At the PET-MAD-S 1.6+D3(BJ) (machine-learned potential) level, a 2D slab of Hf1 S3 Se1 Sn1 shows an energy of mixing from HfSnS4 and HfSnSe4 as such sheets of -8.132 meV/atom.